Simulation summary

clean (100)-oriented TiN surface, surface N atom (bonded to 5 Ti, and to Si of the adsorbate; 0.2 Å above the adsorbate-free surface's top heavy atom) beside reacted SiMe3Cl (split into C3H9Si (on N and Ti) and Cl (on Ti)), surface concentration Γ = 0.86 nm⁻² by r2SCAN ΔSCF on r2SCAN+rVV10 geometries (remark: its lab check passed, but had no case like this; other products may be lower) → N 1s BE (vs. E_F, one-point calibration to experiment) 397.59 eV, N 1s binding energy shift relative to the substrate peak 0.37 eV, initial-state term of ΔE_B(N 1s) relative to the substrate line 0.07 eV, final-state contribution to the N 1s core-level shift relative to the substrate peak 0.30 eV
(0001)-oriented β-Si₃N₄ with surface concentrations of 6.0 × 10¹⁴ NH₂/cm² and 6.0 × 10¹⁴ NH/cm², surface N atom (bonded to 2 Si, and to Hf of the adsorbate; 1.4 Å below the adsorbate-free surface's top heavy atom) beside the adsorbed product of the step N-H* + Hf(OMe)4 → N-Hf(OMe)3* + MeOH, surface concentration Γ = 0.67 nm⁻² by HSE06 ΔSCF on r2SCAN+rVV10 geometries (remark: its lab check passed, but had no case like this; the product may have lower forms) → N 1s binding energy (referenced to the vacuum level of the adsorbate-free surface, calibrated to one measured line) 399.58 eV, N 1s binding energy shift relative to the substrate peak -0.86 eV
bare Si(100), with buckled dimers (p(2×2)), N atom (bonded to 2 C and Ta, and to Si of the surface; N-C 1.48 Å, N-Ta 2.47 Å, N-surface Si 1.89 Å) of intact adsorbed Ta(NMe2)5, coverage 0.85 per nm² by HSE06 ΔSCF on r2SCAN+rVV10 geometries (remark: its lab check passed, but had no case like this; partly dissociated, with a bond stretched by over 18%; at best metastable, as a reacted form is lower) → N 1s binding energy (referenced to the vacuum level of the adsorbate-free surface, calibrated to one measured line) 404.80 eV
bare RuAl(110), N atom (in C8H24N4Ta; bonded to 2 C and Ta; N-C 1.45 Å, N-Ta 2.04 Å) of reacted Ta(NMe2)5 (split into C8H24N4Ta (on Al and Ru), C2H5N (on Al and Ru) and H (on Ru)), coverage 1.00 per nm² by PBEsol ΔSCF on r2SCAN+rVV10 geometries (remark: its lab check passed, but had no case like this; other products may be lower; the hole is probably overscreened in this small cell; a charge-transfer final state, so the main line may lie higher) → N 1s BE (vs. E_F, one-point calibration to experiment) 398.46 eV
dried a-SiO₂ with strained, exposed Si atoms and 1.4 free OH groups per nm², N atom (bonded to 2 H and C, and to Si of the surface) of intact adsorbed aniline, surface concentration Γ = 0.69 nm⁻² by r2SCAN ΔSCF on r2SCAN+rVV10 geometries (remark: its lab check passed, but had no case like this; one small patch, and a learned potential made the glass; the surface is metastable, as it has a lower form) → N 1s binding energy (referenced to the vacuum level of the adsorbate-free surface, calibrated to one measured line) 407.62 eV
hydroxylated m-HfO₂(1̄11) with terminal and bridging OH coverages of 2.3 and 2.3 nm⁻², N atom (in C6H15HfN2; bonded to 2 C and Hf, and to Hf of the surface; N-C 1.47 to 1.49 Å, N-Hf 2.16 Å, N-surface Hf 2.49 Å) of the adsorbed product of the step O-Hf(NEtMe)3* → O-Hf(NEtMe)(NMeCHMe)* + HNEtMe (earlier: Hf(NEtMe)4 binds at O-H and loses NEtMe as HNEtMe), surface concentration Γ = 0.76 nm⁻² by r2SCAN ΔSCF on r2SCAN+rVV10 geometries (remark: its lab check passed, but had no case like this; the product may have lower forms) → N 1s binding energy (referenced to the vacuum level of the adsorbate-free surface, calibrated to one measured line) 403.25 eV
bare AlN(10-10), surface N atom (bonded to 3 Al, and to C of the adsorbate; level with the adsorbate-free surface's top heavy atom) beside intact adsorbed acetic acid, coverage 1.08 per nm² by HSE06 ΔSCF on r2SCAN+rVV10 geometries (remark: its lab check passed, but had no case like this; at best metastable, as a reacted form is lower) → N 1s binding energy (referenced to the vacuum level of the adsorbate-free surface, calibrated to one measured line) 401.59 eV, N 1s binding energy shift relative to the substrate peak 0.47 eV
bare α-Al₂O₃ (0001) substrate, N atom (in H8NSi3; bonded to 3 Si, and to Al of the surface) of reacted trisilylamine (split into H8NSi3 (on Al and O) and H (on Al)), surface concentration Γ = 0.73 nm⁻² by PBEsol ΔSCF on r2SCAN+rVV10 geometries (remark: its lab check passed, but had no case like this; other products may be lower) → N 1s binding energy (referenced to the vacuum level of the adsorbate-free surface, calibrated to one measured line) 402.78 eV
bare Mo(110), N atom (in H3N2; bonded to H and N, and to 2 Mo of the surface) of the adsorbed product of the step N2H4 → NHNH2* + H* (N2H4 dissociates at a bond to H), coverage 0.89 per nm² by RPBE ΔSCF on r2SCAN+rVV10 geometries (remark: the product may have lower forms) → N 1s BE (vs. E_F, one-point calibration to experiment) 399.27 eV
clean Ru(0001), N atom (bonded to 3 H, and to Ru of the surface) of intact adsorbed NH3, surface concentration Γ = 0.99 nm⁻² by RPBE ΔSCF on r2SCAN+rVV10 geometries → N 1s BE (vs. E_F, one-point calibration to experiment) 399.91 eV
bare cubic TaN(100), distorted, surface N atom (bonded to 4 Ta, and to C of the adsorbate; 0.5 Å above the adsorbate-free surface's top heavy atom) beside reacted hexafluorobutadiene (split into C4F2 (on N and Ta) and 4 × F (on Ta)), coverage 0.65 per nm² by PBEsol ΔSCF on r2SCAN+rVV10 geometries (remark: its lab check passed, but had no case like this; the thin slab distorts; the surface is metastable, as it has a lower form; the slab is probably too thin, so it may be 0.4 eV off; other products may be lower) → N 1s BE (vs. E_F, one-point calibration to experiment) 398.60 eV, N 1s binding energy shift relative to the substrate peak -0.04 eV
bare non-crystalline InGaZnO₄, N atom (in C10H30N5Ta; bonded to 2 C and Ta; one of 3 alike) of reacted Ta(NMe2)5 (split into C8H24N4Ta (on Ga and O) and C2H6N (on Ga)), surface concentration Γ = 0.86 nm⁻² by HSE06 ΔSCF on r2SCAN+rVV10 geometries (remark: its lab check passed, but had no case like this; one small patch, and a learned potential made the glass; other products may be lower) → N 1s binding energy (referenced to the vacuum level of the adsorbate-free surface, calibrated to one measured line) 403.93 eV